Calculated properties

monoclinic YO(OH) by r2SCAN meta-GGA -> Wulff-averaged surface energy 0.63 J/m^2, relative area of the most exposed facet family in the Wulff construction 34 %, flatness of the Wulff construction 1.81, Wulff shape elongation 1.17, sphericity of the equilibrium crystal shape 0.83, ΔEf (5 nm particle) -2.803 eV/atom
potassium scandium telluride (KSc21Te32) in P2/m by r²SCAN+rVV10 -> Wulff-averaged surface energy 0.25 J/m^2, relative area of the most exposed facet family in the Wulff construction 67 %, flatness of the Wulff construction 4.35, Wulff shape elongation 1.07, sphericity of the equilibrium crystal shape 0.62, ΔEf (5 nm particle) -1.301 eV/atom
Gd2O3 in R-3c by r2SCAN meta-GGA -> Wulff-averaged surface energy 1.18 J/m^2, relative area of the most exposed facet family in the Wulff construction 56 %, flatness of the Wulff construction 1, Wulff shape elongation 1.04, sphericity of the equilibrium crystal shape 0.93, ΔEf (5 nm particle) -3.528 eV/atom
Hf9ZrInGa3C6Sb in P3m1 by r2SCAN meta-GGA -> Wulff-averaged surface energy 0.75 J/m^2, relative area of the most exposed facet family in the Wulff construction 72 %, flatness of the Wulff construction 4.81, Wulff shape elongation 1, sphericity of the equilibrium crystal shape 0.61, ΔEf (5 nm particle) -0.704 eV/atom
titanium vanadium oxide (TiV7O16) in Pm by r2SCAN meta-GGA -> Wulff-averaged surface energy 0.77 J/m^2, relative area of the most exposed facet family in the Wulff construction 40 %, flatness of the Wulff construction 1.07, Wulff shape elongation 1.17, sphericity of the equilibrium crystal shape 0.85, ΔEf (5 nm particle) -2.637 eV/atom
CsTi30Ga9C18O6 in P-62m by r2SCAN meta-GGA -> Wulff-averaged surface energy 0.62 J/m^2, relative area of the most exposed facet family in the Wulff construction 76 %, flatness of the Wulff construction 5.72, Wulff shape elongation 1, sphericity of the equilibrium crystal shape 0.57, ΔEf (5 nm particle) -1.135 eV/atom
zinc scandium aluminum oxide (ZnScAlO4) in P2/m by r2SCAN meta-GGA -> Wulff-averaged surface energy 0.74 J/m^2, relative area of the most exposed facet family in the Wulff construction 56 %, flatness of the Wulff construction 2.27, Wulff shape elongation 1.07, sphericity of the equilibrium crystal shape 0.76, ΔEf (5 nm particle) -2.926 eV/atom
FeB4 in Pnnm by r2SCAN meta-GGA -> Wulff-averaged surface energy 2.15 J/m^2, relative area of the most exposed facet family in the Wulff construction 38 %, flatness of the Wulff construction 1.1, Wulff shape elongation 1.26, sphericity of the equilibrium crystal shape 0.93, ΔEf (5 nm particle) 0.031 eV/atom
Mn3Fe3Si2P in P-62m by r2SCAN meta-GGA -> Wulff-averaged surface energy 2.05 J/m^2, flatness of the Wulff construction 1.19, Wulff shape elongation 1, sphericity of the equilibrium crystal shape 0.96, ΔEf (5 nm particle) -0.243 eV/atom
TlSiTe2 in P-421c by r²SCAN+rVV10 (remark: with most of the surface rearranged) -> Wulff-averaged surface energy 0.22 J/m^2, relative area of the most exposed facet family in the Wulff construction 56 %, flatness of the Wulff construction 1, Wulff shape elongation 1.55, sphericity of the equilibrium crystal shape 0.88, ΔEf (5 nm particle) -0.113 eV/atom
CsMg2RhTa3O11(OH) in P-1 by r2SCAN meta-GGA -> Wulff-averaged surface energy 0.78 J/m^2, relative area of the most exposed facet family in the Wulff construction 36 %, flatness of the Wulff construction 1.13, Wulff shape elongation 1.8, sphericity of the equilibrium crystal shape 0.84, ΔEf (5 nm particle) -2.509 eV/atom
GeTe2 in P21/c by r²SCAN+D4 -> Wulff-averaged surface energy 0.24 J/m^2, relative area of the most exposed facet family in the Wulff construction 39 %, flatness of the Wulff construction 2.3, Wulff shape elongation 1.24, sphericity of the equilibrium crystal shape 0.80, ΔEf (5 nm particle) 0.051 eV/atom
potassium zirconium nitride (KZr4N5) in R-3m by r2SCAN meta-GGA -> Wulff-averaged surface energy 0.94 J/m^2, relative area of the most exposed facet family in the Wulff construction 55 %, flatness of the Wulff construction 2.29, Wulff shape elongation 1, sphericity of the equilibrium crystal shape 0.75, ΔEf (5 nm particle) -1.573 eV/atom
Cs2TeSe4 in C2/m by r²SCAN+rVV10 -> Wulff-averaged surface energy 0.28 J/m^2, relative area of the most exposed facet family in the Wulff construction 40 %, flatness of the Wulff construction 1.07, Wulff shape elongation 1.38, sphericity of the equilibrium crystal shape 0.90, ΔEf (5 nm particle) -0.699 eV/atom
Na6VO4(O2)2 in P21/m by r2SCAN meta-GGA -> Wulff-averaged surface energy 0.37 J/m^2, relative area of the most exposed facet family in the Wulff construction 29 %, flatness of the Wulff construction 1.21, Wulff shape elongation 1.12, sphericity of the equilibrium crystal shape 0.88, ΔEf (5 nm particle) -1.652 eV/atom
La4PdCu2Si3HCl in R3m by r2SCAN meta-GGA -> Wulff-averaged surface energy 0.62 J/m^2, relative area of the most exposed facet family in the Wulff construction 60 %, flatness of the Wulff construction 3.43, Wulff shape elongation 1
hexagonal perovskite BaNiO3 by r²SCAN+U -> Wulff-averaged surface energy 0.89 J/m^2, relative area of the most exposed facet family in the Wulff construction 70 %, flatness of the Wulff construction 1, Wulff shape elongation 2.43, sphericity of the equilibrium crystal shape 0.85, ΔEf (5 nm particle) -1.771 eV/atom
thulium silver silicide (TmAgSi) in P-62m, face: (0 0 1) by r2SCAN meta-GGA -> Wulff-averaged surface energy 1.42 J/m^2, flatness of the Wulff construction 1.04, Wulff shape elongation 1, sphericity of the equilibrium crystal shape 0.95, ΔEf (5 nm particle) -0.425 eV/atom, area fraction of {0001} facets in the Wulff shape 0.0 %
nickel copper tin selenide (Ni17CuSn4Se4) in P4mm by r2SCAN meta-GGA -> Wulff-averaged surface energy 0.87 J/m^2, relative area of the most exposed facet family in the Wulff construction 58 %, flatness of the Wulff construction 2.92, Wulff shape elongation 1, sphericity of the equilibrium crystal shape 0.76, ΔEf (5 nm particle) -0.068 eV/atom
lanthanum tin carbide (La6Sn2C) in Fm-3m, face: (1 0 0) by r2SCAN meta-GGA -> Wulff-averaged surface energy 0.72 J/m^2, flatness of the Wulff construction 1, Wulff shape elongation 1, ΔEf (5 nm particle) -0.408 eV/atom, area fraction of {100} facets in the Wulff shape 15 %
ZnGeN2 in P-62m by r2SCAN meta-GGA -> Wulff-averaged surface energy 1.40 J/m^2, relative area of the most exposed facet family in the Wulff construction 51 %, flatness of the Wulff construction 1.22, Wulff shape elongation 1, ΔEf (5 nm particle) -0.013 eV/atom
Th-Ru compound ThRu3 in Pmma by r2SCAN meta-GGA -> Wulff-averaged surface energy 1.42 J/m^2, relative area of the most exposed facet family in the Wulff construction 49 %, flatness of the Wulff construction 2.23, Wulff shape elongation 1.01, sphericity of the equilibrium crystal shape 0.82, ΔEf (5 nm particle) 0.069 eV/atom
TaV4W17SnAs in I4mm by r2SCAN meta-GGA -> Wulff-averaged surface energy 0.81 J/m^2, relative area of the most exposed facet family in the Wulff construction 82 %, flatness of the Wulff construction 8.67, Wulff shape elongation 1, sphericity of the equilibrium crystal shape 0.47
Sc-Pt-Bi compound ScPt5Bi2 in I4/mmm by r2SCAN meta-GGA -> Wulff-averaged surface energy 0.29 J/m^2, relative area of the most exposed facet family in the Wulff construction 86 %, flatness of the Wulff construction 10.57, Wulff shape elongation 1, sphericity of the equilibrium crystal shape 0.43